Calculated properties

Q: What does DFT (r2SCAN) give for an O atom (bonded to 1 In and 2 Zn; 3.92 Å from the defect) at an O vacancy (charge 0; the missing O was bonded to 2 In and 1 Zn; nearest metals Zn at 1.6 Å, In at 1.9 Å, In at 2.5 Å, Ga at 3.0 Å and Ga at 3.5 Å) in InGaZnO$_4$ (amorphous, low density, 4.75 g/cm³) (remark: such values missed their lab check; a learned potential made the glass)?
A: The oxygen-17 quadrupolar coupling C_Q is 5.43 MHz and the quadrupole asymmetry parameter η is 0.12.

Task: estimate the r²SCAN+rVV10//rev-vdW-DF2 result for cyclo[C(CH$_3$)(SiCl$_2$)CHCHCHCH]* → cyclo[C(CH$_3$)(SiCl)CHCHCHCH]* + Cl* on Si-terminated PtSi(011) (b < a < c) (remark: not checked against measurements; the surface itself rearranges).
Answer: surface reaction energy ΔE, each adsorbate in its own cell -0.16 eV

Q: What does DFT (r2SCAN) give for (Be, Si)-codoped w-GaN with Be on 25% and Si on 25% of cation sites (fully relaxed Ga$_{24}$Be$_{12}$Si$_{12}$N$_{48}$ supercell, one special quasi-random structure) (remark: not checked against measurements)?
A: The √(C$_{33}$^D/ρ) is 9.31 km s⁻¹.

Q: What does DFT (PBEsol) give for Al$_2$Mg [I4$_1$/amd] (cell and coordinates from the r²SCAN meta-GGA)?
A: The ballistic conductance per unit area across the (001) plane is 0.945 ×10¹⁵ S/m², the ballistic conductance per unit area across the (100) plane is 1.03 ×10¹⁵ S/m², the ballistic conductance per unit area across the (110) plane is 1.06 ×10¹⁵ S/m², the ballistic conductance per unit area across the (101) plane is 1.02 ×10¹⁵ S/m² and the ballistic conductance per unit area across the (111) plane is 1.06 ×10¹⁵ S/m².